Simulation summary

crystal, space group, functional, calculated energy difference ΔEg between the smallest direct and fundamental band gaps using the optimally tuned (OT) hybrid [eV]
CsLiZnTe₂, I-4m2, "an optimally tuned hybrid (PBE-based, with a spin-orbit correction)", 0.00